First-principles data

formula  case  theory  remark  result
dissociation of adsorbed cyclo[CH(SiH$_2$)CHCHCHCH] into cyclo[CH(SiH)CHCHCHCH]* and H* on Co/Si-terminated CoSi$_2$(110)  -  optB88-vdW//rev-vdW-DF2  not checked against measurements  reaction energy relative to isolated adsorbed species, without coadsorbate interactions 0.25 eV
clean Ru(0001) surface  reaction [C3H9OSi]* + Hf(NMe2)4 → NMe2* + [C3H9OSi]Hf(NMe2)3* (Hf(NMe2)4 = tetrakis(dimethylamido)hafnium) at a full inhibitor layer of methoxytrimethylsilane (bound by SiMe3(OMe) → SiC4H11O* + ½ H2; 2.5 per nm²), less one molecule per cell,, 1.57 nm² supercell  rev-vdW-DF2//r2SCAN+rVV10  not checked against measurements  adsorbed-product state energy with respect to the isolated reactants -0.50 eV
loss of one H atom from adsorbed CH$_3$CH$_2$CH to the Ir(211) surface, leaving CH$_3$CH$_2$C* and H*  -  rev-vdW-DF2  not checked against measurements  reaction energy relative to isolated adsorbed species, without coadsorbate interactions -0.58 eV
the reaction Al(N(CH3)2)(CH3)* → Al(N(CH3)2)* + CH3* on Al-terminated γ-TiAl(110)  -  RPBE//rev-vdW-DF2  this method puts whole depositions too far uphill  reaction energy relative to isolated adsorbed species, without coadsorbate interactions 0.79 eV
loss of one B atom from adsorbed BBB to the Rh(111) surface, leaving B2* and B*  -  r2SCAN+rVV10//rev-vdW-DF2  not checked against measurements; the slab's lower magnetic state isn't used  reaction energy relative to isolated adsorbed species, without coadsorbate interactions 0.01 eV
Cp ligand loss from Al(CH$_3$CH(CH$_2$)CH$_3$)(Cp)* to give Al(CH$_3$CH(CH$_2$)CH$_3$)* and adsorbed Cp on Al/Ni-terminated NiAl(110)  -  optB88-vdW//rev-vdW-DF2  this method puts whole depositions too far uphill  reaction energy relative to isolated adsorbed species, without coadsorbate interactions 0.07 eV
methyl-functionalized amorphous SiO$_2$ (model of SiOCH) with 2.8 Si-CH$_3$/nm² and 1.4 OH/nm²  reaction Hhfac → hfac* + H* (by O-H scission, opening one of the surface's Si-O bonds; Hhfac = hexafluoroacetylacetone (enol)), 1.45 nm² supercell  r2SCAN+rVV10  not checked against measurements; one patch of a glass that a learned potential made; the slab may have a lower form  adsorbed-product state energy with respect to the isolated reactants 0.15 eV
reaction Pt(CH3)(Cp)* → Pt(Cp)* + CH3* on Si-terminated PtSi(011) (axes b < a < c)  -  RPBE//rev-vdW-DF2  this method puts whole depositions too far uphill; the surface itself rearranges  reaction energy relative to isolated adsorbed species, without coadsorbate interactions -1.39 eV
clean Mo(110) surface  reaction SiMe3(OMe) → C4H11OSi* + H* (by C-H scission; SiMe3(OMe) = methoxytrimethylsilane), 1.12 nm² supercell  RPBE//r2SCAN+rVV10  not checked against measurements  adsorbed-product state energy with respect to the isolated reactants -0.40 eV
TiN(111), with a full layer of O in the places of the next N, and H on one O in three  reaction OH* + AcOH → OAc* + H2O (AcOH = acetic acid), 0.93 nm² cell  rev-vdW-DF2//r2SCAN+rVV10  not checked against measurements  adsorbed-product state energy with respect to the isolated reactants -0.55 eV; reaction energy from the separated reactants to the separated products 0.19 eV; gaseous product desorption energy 0.74 eV
amorphous HfO$_2$ with 6.7 OH per 100 Å² of surface  reaction MoCl5 → MoCl4* + Cl* at a full inhibitor layer of butylphosphonic acid (bound by BuPO3H2 + OH* → PC4H10O3* + H2O; 3.3 per nm²), 1.19 nm² supercell  optB88-vdW//r2SCAN+rVV10  not checked against measurements; one patch of a glass that a learned potential made  adsorbed-product state energy with respect to the isolated reactants -0.31 eV
decomposition of chemisorbed or physisorbed CH$_2$NH$_2$ to surface-bound CH$_2$NH and H on Al/Rh-terminated RhAl(110)  -  rev-vdW-DF2  not checked against measurements  reaction energy relative to isolated adsorbed species, without coadsorbate interactions -0.09 eV
bare Cu(111)  reaction Ru(dmbd)(CO)3 → Ru(dmbd)(CO)2* + CO* (Ru(dmbd)(CO)3 = tricarbonyl(2,3-dimethylbutadiene)ruthenium) at a full inhibitor layer of ethanol (bound by EtOH → C2H5O* + ½ H2; 4.7 per nm²), 1.48 nm² cell  optB88-vdW//r2SCAN+rVV10  not checked against measurements; the inhibitors move aside, over an unknown barrier  adsorbed-product state energy with respect to the isolated reactants 0.64 eV
migration of the cyclic ligand from Ir(cyclo[CH$_2$CH$_2$CHCHCH$_2$CHCHCH])* onto the Al/Ir-terminated IrAl(110) surface, leaving a bare Ir adatom  -  RPBE//rev-vdW-DF2  this method puts whole depositions too far uphill  reaction energy relative to isolated adsorbed species, without coadsorbate interactions 1.71 eV
Si(100)-(2×1), with one H on each dimer atom  etch step (*Si)2(*SiH)SiH + HCl(g) → (*Si)2SiHCl + *SiH2 (HCl breaking the Si-Si dimer bond; doped with As; As in place of a subsurface Si, two bonds from the site), 1.18 nm² cell  r2SCAN+rVV10  not checked against measurements; a state is metallic, and so sensitive to the k-mesh; for very heavy doping, and the dopant's effect is uncertain by about 0.1 eV  energy of the product state with respect to the non-interacting reactants -0.83 eV
amorphous Si$_3$N$_4$, surface groups: 4.3 NH$_2$/nm² + 4.3 NH/nm²  reaction N-H* + HfCl4 → N-HfCl3* + HCl at a full inhibitor layer of butanal (bound by butanal → C4H8O*; 0.9 per nm²), 1.16 nm² supercell  rev-vdW-DF2//r2SCAN+rVV10  not checked against measurements; its edge-sharing tetrahedra may be unusually reactive; one patch of a glass that a learned potential made; the slab has a lower form  adsorbed-product state energy with respect to the isolated reactants -0.99 eV; reaction energy from the separated reactants to the separated products -0.59 eV
dissociation of adsorbed CH$_3$Cl into CH$_3$* and Cl* on Al-terminated Al$_3$Ta(110)  -  r2SCAN+rVV10//rev-vdW-DF2  not checked against measurements  reaction energy relative to isolated adsorbed species, without coadsorbate interactions -1.82 eV
SiBrN(CH$_3$)$_2$(ads) → N(CH$_3$)$_2$(ads) + SiBr(ads) on TaSi$_2$(10-12) with Si termination  -  RPBE//rev-vdW-DF2  not checked against measurements  reaction energy relative to isolated adsorbed species, without coadsorbate interactions -0.26 eV
the reaction NiI* → Ni* + I* on Ni/Si-terminated NiSi(111)  -  RPBE//rev-vdW-DF2  this method puts whole depositions too far uphill  reaction energy relative to isolated adsorbed species, without coadsorbate interactions 0.07 eV
the reaction CH3CCH* → CH3C* + CH* on Si-terminated Mo3Si(110)  -  optB88-vdW//rev-vdW-DF2  not checked against measurements  reaction energy relative to isolated adsorbed species, without coadsorbate interactions 0.49 eV
SiIN(CH$_3$)$_2$* → N(CH$_3$)$_2$* + SiI* on the Si-terminated ZrSi$_2$(021) surface (c < a < b)  -  optB88-vdW//rev-vdW-DF2  not checked against measurements  reaction energy relative to isolated adsorbed species, without coadsorbate interactions -0.67 eV
elementary step Mo(NH$_2$)* → Mo(NH)* + H* on β-Mo$_2$N(001) (Mo/N termination)  -  r2SCAN+rVV10//rev-vdW-DF2  this method puts whole depositions too far uphill; the program warned about an electronic state  reaction energy relative to isolated adsorbed species, without coadsorbate interactions 0.25 eV
otherwise pristine Si(001)-2×1 surface except for one Ga atom located just underneath the site  reaction H* + H* → H2(g) (recombinative desorption) at neighbouring atoms of two dimers in one row (Si-H and Si-H), 2.36 nm² surface cell  r2SCAN+rVV10  not checked against measurements; a bare dimer is flat rather than buckled in some state; other bonds change too  ΔE$_{rxn}$ (separated products) 1.96 eV
reaction Ti(CH3)2Cp2* → Ti(CH3)Cp2* + CH3* on Si-terminated C54-TiSi2(111)  -  rev-vdW-DF2  this method puts whole depositions too far uphill  reaction energy relative to isolated adsorbed species, without coadsorbate interactions -0.83 eV